Calculated properties

CHCH(CH)O adsorbed on the Rh (100) facet by rev-vdW-DF2 (remark: this method missed its lab check) -> formation energy w.r.t. CH4(g) + H2O(g) + H2(g) 3.61 eV
gaseous IrCp(vtms)(CO), name: carbonyl(cyclopentadienyl)(vinyltrimethylsilane)iridium by B2GP-PLYP-D3(BJ)//ωB97X-D3(BJ) (remark: not checked against measurements; the ion is at best metastable; a dipole-bound anion wouldn't show in this basis) -> EA_adiab 0.06 eV
Sb/Ag(100), single adatom at a close-packed step by PBEsol (remark: the same calculation in r2SCAN+rVV10 missed its lab check on barriers) -> terrace migration energy for hopping, upper terrace 0.816 eV, migration barrier along the step bottom, by hopping 0.400 eV, step-descent barrier by hopping, from the upper step edge 1.223 eV, Ehrlich–Schwoebel barrier for hopping (step-descent saddle energy minus terrace saddle energy) 0.385 eV, Eex for descent of the step (from the upper edge) 0.571 eV, Schwoebel barrier for exchange at the step edge (descent saddle less terrace saddle) -0.266 eV
copper oxide Cu2O in No. 224, sodium–sodium complex (Na_Cu–Na_Cu), charge 0, atom: Na with 4 O at 2.20 to 2.38 Å and 3 Cu at 2.64 to 2.79 Å, part of the defect by r²SCAN ΔSCF (remark: such values missed their lab check, which had only other elements) -> Na 1s core-level binding energy shift relative to substitutional Na on the Cu site in charge state 0 0.10 eV, initial-state contribution to the Na 1s core-level shift relative to substitutional Na on the Cu site in charge state 0 0.06 eV, final-state contribution to the Na 1s core-level shift relative to Na on the Cu site in charge state 0 0.04 eV
gaseous SiCl3(OSiMe3), name: trichloro(trimethylsiloxy)silane by binary-encounter-Bethe (BEB) theory on G0W0 levels//ωB97X-D3(BJ) (remark: not checked against measurements) -> energy of the electron-impact ionisation cross-section maximum 72 eV
Al2O3 on GaN(0001), interstitial H (charge -1; 4.2 Å into the amorphous Al2O3 from the interface at the Ga face (0001) of GaN; nearest its centre are H at 0.0 Å, Al at 1.6 Å and Al at 2.1 Å) in a stack by PBEsol on HSE06 geometries (remark: atoms' shifts narrowly missed their lab check; one small model of the interface; the glass has partly ordered) -> initial-state O 1s XPS shift produced by the defect at a single atomic site 2.6 Å from its center -0.44 eV, initial-state O 1s XPS shift produced by the defect at a single atomic site 2.7 Å from its center -0.51 eV, initial-state Al 2p XPS shift produced by the defect at a single atomic site 2.8 Å from its center -0.34 eV, initial-state O 1s XPS shift produced by the defect at a single atomic site 2.9 Å from its center -0.15 eV, initial-state Al 2p XPS shift produced by the defect at a single atomic site 2.9 Å from its center -0.49 eV, initial-state Al 2p XPS shift produced by the defect at a single atomic site 3.0 Å from its center -0.07 eV
bare m-ZrO2(-111), band of the Hf-O stretch of O bonded to Hf and two Zr (mixed with the skeletal bend at Zr bonded to seven O; one mode per cell) at the reacting site before the step HfCl3* → HfCl2* + Cl* (earlier: HfCl4 dissociates at its bond to Cl), simulation cell of 1.3 nm² by PBEsol -> avg. bond length (stretching bonds) 1.972 Å
elementary step Ni(CH2CHCH2)2* → Ni(CH2CHCH2)* + CH2CHCH2* on NiSi(111) (Ni/Si termination) precovered with 5.2 CH3 per nm², A = 1.16 nm² by r²SCAN+rVV10//rev-vdW-DF2 (remark: the same calculation in rev-vdW-DF2 missed its lab check on clean surfaces' barriers; the saddle has no imaginary mode on a rigid slab; the surface itself rearranges; the layer rearranges into a higher form than its reference, and a lower one may exist; getting through the layer probably has a higher barrier; the saddle is mainly another motion than the bond's breaking) -> activation energy (Ea) relative to the adsorbed reactant state 0.21 eV, saddle-point energy with respect to the gaseous reactant -0.34 eV